formula	space group	method	result
FeNiSe4	P21/c	r²SCAN shifted to the HSE06 gap	zero-frequency electronic refractive index 3.73; electronic dielectric constant 13.9; index of refraction at 589 nm 4.90; optical birefringence (λ → ∞) 0.032; birefringence Δn at 589 nm 0.237; direct optical absorption onset E_onset at 1 μm⁻¹ 1.83 eV
TcAgLi2Cl8	C2/m	DFT-r2SCAN	NN Tc–Cl separation 2.35 Å; NN Ag–Cl separation 2.41 Å; NN Li–Cl separation 2.46 Å
Al4Ga2Ca	Cmmm	DFT-r2SCAN	lightness in the CIE L*a*b* color space 85; a* value 0.00; b* (CIELAB color) -5; metric chroma C*ab 5
AgPdCa2	P21/m	DFT-r2SCAN	real dielectric function ε1(633 nm) -10; optical dielectric constant (imaginary part, 633 nm) 12
Dion–Jacobson layered perovskite Ta3Ba2CsO10	-	DFT-r2SCAN	O 2p electron count per atom (filled states) 5.0; mean energy of the filled oxygen 2p states measured from the valence band edge -2.07 eV
RuFeCa2B2	P-4m2	r²SCAN+rVV10	Fe 3d electron count per atom (filled states) 6.8; iron 3d band centre (filled states only, Fermi level at zero) -2.70 eV; Ru 4d electron count per atom (filled states) 7.3; ruthenium 4d band centre (filled states only, Fermi level at zero) -3.41 eV; B 2p electron count per atom (filled states) 2.7; boron 2p band centre (filled states only, Fermi level at zero) -3.19 eV
Pt2PdMg3Sc3	P-62m	DFT-r2SCAN	worst-axis ρ0λ 26.5 ×10⁻¹⁶ Ω m²
Zn4RbAsP2	P4/mmm	r²SCAN+SOC	spin-orbit splitting energy Δ0 of the valence band 0.14 eV; spin-splitting energy ΔE (VB) 0.00 meV; valence-band spin-splitting strength αv 0.00 eV Å; energy separation of the spin-split conduction bands 0.00 meV; conduction-band spin-splitting coefficient α 0.00 eV Å